Calculations on a substitutional phosphorus impurity at the selenium site in CuY4SeS2 (space group P2/m) (1 in every 4 substituted) with PET-OMat-S (machine-learned potential) yield a substitutional energy of 0.3 eV.